Simulation summary

Compound & Symmetry & Theory & Remark & Formation enthalpy [eV/atom] \\
\hline
Al$_{2}$CTe & R3m & GGA-PBE & - & -0.01 \\
YFe3GaBi & P-6m2 & GGA-PBEsol & not the ground state & -0.03 \\
HfVO4 & P-4m2 & r²SCAN & doubtful: it includes the strain energy of another functional's geometry & -2.99 \\
Tl$_{3}$SbTe$_{3}$ & R3m & r²SCAN & doubtful: it includes the strain energy of another functional's geometry & -0.24 \\
GaAlNSb & Pmm2 & PBE+D3 & - & -0.19 \\
NaTiO$_{2}$ & R3m & LAK & doubtful: it includes the strain energy of another functional's geometry & -2.69 \\
Si$_{2}$CSn & R3m & rev-vdW-DF2 & - & 0.24 \\
TaW2ZrS8 & Pmm2 & rev-vdW-DF2 & doubtful: it includes the strain energy of another functional's geometry & -1.15 \\
ScCu$_{2}$GaO$_{4}$ & P$\bar{3}$m1 & DFT-LDA & doubtful: it includes the strain energy of another functional's geometry & -2.06 \\
TaMoS4 & P-6m2 & DFT-LDA & doubtful: it includes the strain energy of another functional's geometry & -1.14 \\
Ca3V6Cu2Al & C2/m & GGA-PBE & - & 0.34 \\
AsGa$_{2}$Al$_{3}$N$_{6}$ & Cm & GGA-PBEsol & doubtful: the cell's symmetry or starting geometry may have kept it from a lower structure & -0.76 \\
MnNi$_{2}$ & I4/mmm & GGA-PBEsol & not the ground state & 0.00 \\
TiCoNiSi6 & P3m1 & SevenNet-0 (machine-learned potential) & - & -0.40 \\
TlInBi$_{2}$ & P4/mmm & SevenNet-0 (machine-learned potential) & - & 0.01 \\
ZrHf$_{2}$Nb & Pmm2 & GGA-PBE & - & 0.12 \\